Ca4H6BrCl in C2/m; LDA; computed Eg: 1.29 eV
ZrSc2S in C2/m; LDA; computed Eg: 0.00 eV
PbSn5Se8 in C2/m; HSE06; computed Eg: 0.00 eV
Cd3SeTe2 in Cc, (010) surface, 13.5 Å film; SOGGA; computed Eg: 1.08 eV
Nb3Au2, (110) film, about 10 Å thick, with V for the outermost Nb; HSE06; computed Eg: 0.00 eV
Al2NiRu2Nb (010) surface in Amm2, film thickness 8.4 Å; HSE06; computed Eg: 0.00 eV
Ti2Te3 (010) surface in C2/m, film thickness 3.7 Å; r2SCAN+SOC; computed Eg: 0.36 eV
NiLa5Te2 in Pbam; r2SCAN; computed Eg: 0.00 eV
InSbSe in Pm, sheet, 4 layers; r2SCAN+rVV10; computed Eg: 0.28 eV
RuMoWV (110) surface in F-43m, film thickness 8.7 Å; HSE06; computed Eg: 0.00 eV
Al2Zr2Sc4SiC in I4/mmm; HSE06; computed Eg: 0.00 eV
TmMg in Pm-3m; LDA; computed Eg: 0.00 eV
PdYMg (001) surface in Pnma, film thickness 8.6 Å; HSE06; computed Eg: 0.00 eV
AgCuZn2 in Imma; optPBE-vdW; computed Eg: 0.00 eV
Ba8Ga3FeSe4 in Cm; HSE06; computed Eg: 0.00 eV
InTl4I5, slab model of the (010) surface, ca. 10 Å thick, outermost indium exchanged for gold; HISS; computed Eg: 2.20 eV
ordered In1.5Ga0.5ScP3 in C222; PBEsol+SOC; computed Eg: 1.28 eV
Y3N2 (11-20) surface in R-3m, film thickness 6.9 Å; HSE03; computed Eg: 0.00 eV
InVO4 in Cmcm; DD-r2SCANH; computed Eg: 5.67 eV
Rh6Mg2C (111) surface in Fm-3m, film thickness 4.5 Å; PBEsol+DMFT; computed Eg: 0.00 eV
Cu4BaAs2 (10-10) surface in R-3m, film thickness 4.8 Å; HSE06; computed Eg: 0.00 eV
ordered In0.5Ga1.5NSb (11-20) surface in R3m, film thickness 9.5 Å; HSE06; computed Eg: 0.16 eV
ordered Hf0.75Zr0.25S0.5Se1.5 in Pm; LDA; computed Eg: 0.34 eV
InAu2, slab model of the (101) surface, ca. 9 Å thick, outermost indium exchanged for tin; HSE12; computed Eg: 0.00 eV